Simulation summary

barium chromium phosphide BaCr$_2$P$_2$ in I4/mmm, No. 139 by r2SCAN → principal EFG component V$_{zz}$ at the Ba site -7.05 ×10²¹ V/m², EFG asymmetry parameter η at the Ba site 0.00, modulus of the barium nuclear quadrupole coupling e²Qq/h 40.2 MHz, maximum barium nuclear quadrupole resonance (NQR) frequency 20.1 MHz, principal EFG component V$_{zz}$ at the Cr site 2.74 ×10²¹ V/m², EFG asymmetry parameter η at the Cr site 0.00
Zr2NiOsBi2 in I-42d by r2SCAN → principal EFG component V$_{zz}$ at the Zr site 4.96 ×10²¹ V/m², EFG asymmetry parameter η at the Zr site 0.94, modulus of the zirconium nuclear quadrupole coupling e²Qq/h 21.1 MHz, maximum zirconium nuclear quadrupole resonance (NQR) frequency 5.64 MHz, principal EFG component V$_{zz}$ at the Ni site -0.29 ×10²¹ V/m², EFG asymmetry parameter η at the Ni site 0.00
NaY(PO4)F in C2/m by r2SCAN → principal EFG component V$_{zz}$ at the Na site 0.69 ×10²¹ V/m², EFG asymmetry parameter η at the Na site 0.12, modulus of the sodium nuclear quadrupole coupling e²Qq/h 1.73 MHz, maximum sodium nuclear quadrupole resonance (NQR) frequency 0.868 MHz, principal EFG component V$_{zz}$ at the Y site 1.49 ×10²¹ V/m², EFG asymmetry parameter η at the Y site 0.83
intermetallic Ba$_2$YBi$_2$ in Ibam, No. 72 by r2SCAN+rVV10 → principal EFG component V$_{zz}$ at the Bi site 17.2 ×10²¹ V/m², EFG asymmetry parameter η at the Bi site 0.23, modulus of the bismuth nuclear quadrupole coupling e²Qq/h 175 MHz, maximum bismuth nuclear quadrupole resonance (NQR) frequency 29.1 MHz
TlScS2 in P63/mmc by r2SCAN → principal EFG component V$_{zz}$ at the Tl site -10.1 ×10²¹ V/m², EFG asymmetry parameter η at the Tl site 0.00, principal EFG component V$_{zz}$ at the Sc site 0.38 ×10²¹ V/m², EFG asymmetry parameter η at the Sc site 0.00, modulus of the scandium nuclear quadrupole coupling e²Qq/h 2.01 MHz, maximum scandium nuclear quadrupole resonance (NQR) frequency 0.432 MHz
actinium chromium molybdenum oxide AcCrMoO$_6$ in P312, No. 149 by r2SCAN+U → principal EFG component V$_{zz}$ at the Cr site 0.102 ×10²¹ V/m², EFG asymmetry parameter η at the Cr site 0.00, modulus of the chromium nuclear quadrupole coupling e²Qq/h 0.369 MHz, maximum chromium nuclear quadrupole resonance (NQR) frequency 0.184 MHz, principal EFG component V$_{zz}$ at the Ac site -14.2 ×10²¹ V/m², EFG asymmetry parameter η at the Ac site 0.00
intermetallic VFeRhIr in I$\bar{4}$m2, No. 119 by r2SCAN → principal EFG component V$_{zz}$ at the Rh site 6.30 ×10²¹ V/m², EFG asymmetry parameter η at the Rh site 0.00
Ag1 O3 P1 in P2$_1$/c, No. 14 by r2SCAN → principal EFG component V$_{zz}$ at the Ag site -12.2 ×10²¹ V/m², EFG asymmetry parameter η at the Ag site 0.18, principal EFG component V$_{zz}$ at the P site -7.41 ×10²¹ V/m², EFG asymmetry parameter η at the P site 0.64
calcium nickel ruthenium boride CaNiRuB$_2$ in I$\bar{4}$m2, No. 119 by r2SCAN → principal EFG component V$_{zz}$ at the Ca site -3.42 ×10²¹ V/m², EFG asymmetry parameter η at the Ca site 0.00, modulus of the calcium nuclear quadrupole coupling e²Qq/h 3.37 MHz, maximum calcium nuclear quadrupole resonance (NQR) frequency 0.723 MHz, principal EFG component V$_{zz}$ at the Ni site 2.25 ×10²¹ V/m², EFG asymmetry parameter η at the Ni site 0.00
CaPt2InSi in P4/nmm by r2SCAN → principal EFG component V$_{zz}$ at the Ca site 1.67 ×10²¹ V/m², EFG asymmetry parameter η at the Ca site 0.00, modulus of the calcium nuclear quadrupole coupling e²Qq/h 1.65 MHz, maximum calcium nuclear quadrupole resonance (NQR) frequency 0.353 MHz, principal EFG component V$_{zz}$ at the In site -5.37 ×10²¹ V/m², EFG asymmetry parameter η at the In site 0.00
Sc4SnN2S in P-6m2 by r2SCAN → principal EFG component V$_{zz}$ at the Sn site -33.3 ×10²¹ V/m², EFG asymmetry parameter η at the Sn site 0.00, principal EFG component V$_{zz}$ at the N site 0.14 ×10²¹ V/m², EFG asymmetry parameter η at the N site 0.00, modulus of the nitrogen nuclear quadrupole coupling e²Qq/h 0.071 MHz, maximum nitrogen nuclear quadrupole resonance (NQR) frequency 0.053 MHz
Re2N in P63/mmc by r2SCAN → principal EFG component V$_{zz}$ at the Re site -4.36 ×10²¹ V/m², EFG asymmetry parameter η at the Re site 0.00, modulus of the rhenium nuclear quadrupole coupling e²Qq/h 204 MHz, maximum rhenium nuclear quadrupole resonance (NQR) frequency 61.3 MHz, principal EFG component V$_{zz}$ at the N site 1.96 ×10²¹ V/m², EFG asymmetry parameter η at the N site 0.00
Cl4 Cs2 F2 V1 in C2/m, No. 12 by r2SCAN+U+rVV10 → principal EFG component V$_{zz}$ at the Cs site 4.48 ×10²¹ V/m², EFG asymmetry parameter η at the Cs site 0.61, modulus of the cesium nuclear quadrupole coupling e²Qq/h 0.372 MHz, maximum cesium nuclear quadrupole resonance (NQR) frequency 0.077 MHz, principal EFG component V$_{zz}$ at the V site 0.30 ×10²¹ V/m², EFG asymmetry parameter η at the V site 0.41
C2 Cu1 O6 Sr1 in P$\bar{1}$, No. 2 by r2SCAN+U → principal EFG component V$_{zz}$ at the Sr site 4.41 ×10²¹ V/m², EFG asymmetry parameter η at the Sr site 0.76, modulus of the strontium nuclear quadrupole coupling e²Qq/h 32.6 MHz, maximum strontium nuclear quadrupole resonance (NQR) frequency 5.16 MHz, principal EFG component V$_{zz}$ at the Cu site -15.9 ×10²¹ V/m², EFG asymmetry parameter η at the Cu site 0.04
SrRhIrP2 in P3221 by r2SCAN → principal EFG component V$_{zz}$ at the P site -2.58 ×10²¹ V/m², EFG asymmetry parameter η at the P site 0.39
As1 Ge1 Hf2 in P4/mmm, No. 123 by r2SCAN → principal EFG component V$_{zz}$ at the Ge site 0.34 ×10²¹ V/m², EFG asymmetry parameter η at the Ge site 0.00, modulus of the germanium nuclear quadrupole coupling e²Qq/h 1.61 MHz, maximum germanium nuclear quadrupole resonance (NQR) frequency 0.268 MHz, principal EFG component V$_{zz}$ at the As site -0.48 ×10²¹ V/m², EFG asymmetry parameter η at the As site 0.00
ZnFeP2O7 in P-1 by r2SCAN+U → principal EFG component V$_{zz}$ at the Zn site -5.26 ×10²¹ V/m², EFG asymmetry parameter η at the Zn site 0.78, modulus of the zinc nuclear quadrupole coupling e²Qq/h 15.5 MHz, maximum zinc nuclear quadrupole resonance (NQR) frequency 4.26 MHz, principal EFG component V$_{zz}$ at the Fe site 11.3 ×10²¹ V/m², EFG asymmetry parameter η at the Fe site 0.61
intermetallic V$_2$CoRh$_6$ in Fmmm, No. 69 by r2SCAN → principal EFG component V$_{zz}$ at the V site 0.29 ×10²¹ V/m², EFG asymmetry parameter η at the V site 0.87, modulus of the vanadium nuclear quadrupole coupling e²Qq/h 0.366 MHz, maximum vanadium nuclear quadrupole resonance (NQR) frequency 0.072 MHz, principal EFG component V$_{zz}$ at the Co site -2.99 ×10²¹ V/m², EFG asymmetry parameter η at the Co site 0.68
Sc2Ni6C in P4/mmm by r2SCAN → principal EFG component V$_{zz}$ at the Sc site 0.71 ×10²¹ V/m², EFG asymmetry parameter η at the Sc site 0.00, modulus of the scandium nuclear quadrupole coupling e²Qq/h 3.77 MHz, maximum scandium nuclear quadrupole resonance (NQR) frequency 0.808 MHz, principal EFG component V$_{zz}$ at the C site 0.56 ×10²¹ V/m², EFG asymmetry parameter η at the C site 0.00
potassium barium vanadium sulfide KBaVS$_4$ in P2$_1$/m, No. 11 by r2SCAN+rVV10 → principal EFG component V$_{zz}$ at the K site 0.56 ×10²¹ V/m², EFG asymmetry parameter η at the K site 0.68, modulus of the potassium nuclear quadrupole coupling e²Qq/h 0.823 MHz, maximum potassium nuclear quadrupole resonance (NQR) frequency 0.442 MHz, principal EFG component V$_{zz}$ at the Ba site -6.34 ×10²¹ V/m², EFG asymmetry parameter η at the Ba site 0.67
sodium neptunium sulfide NaNp$_5$S$_8$ in I$\bar{4}$, No. 82 by r2SCAN → principal EFG component V$_{zz}$ at the Na site 0.52 ×10²¹ V/m², EFG asymmetry parameter η at the Na site 0.12, modulus of the sodium nuclear quadrupole coupling e²Qq/h 1.30 MHz, maximum sodium nuclear quadrupole resonance (NQR) frequency 0.651 MHz
La2Cu4Al3Sn in P-4m2 by r2SCAN → principal EFG component V$_{zz}$ at the La site 5.61 ×10²¹ V/m², EFG asymmetry parameter η at the La site 0.60, modulus of the lanthanum nuclear quadrupole coupling e²Qq/h 28.0 MHz, maximum lanthanum nuclear quadrupole resonance (NQR) frequency 5.77 MHz, principal EFG component V$_{zz}$ at the Sn site -12.1 ×10²¹ V/m², EFG asymmetry parameter η at the Sn site 0.00
Y2MgPd5Zn2 in P4/mbm by r2SCAN → principal EFG component V$_{zz}$ at the Zn site -3.87 ×10²¹ V/m², EFG asymmetry parameter η at the Zn site 0.17, modulus of the zinc nuclear quadrupole coupling e²Qq/h 11.4 MHz, maximum zinc nuclear quadrupole resonance (NQR) frequency 3.40 MHz
Ca1 F1 P1 Zn1 in P4/nmm, No. 129 by r2SCAN → principal EFG component V$_{zz}$ at the Ca site 1.17 ×10²¹ V/m², EFG asymmetry parameter η at the Ca site 0.00, modulus of the calcium nuclear quadrupole coupling e²Qq/h 1.15 MHz, maximum calcium nuclear quadrupole resonance (NQR) frequency 0.247 MHz, principal EFG component V$_{zz}$ at the Zn site -0.87 ×10²¹ V/m², EFG asymmetry parameter η at the Zn site 0.00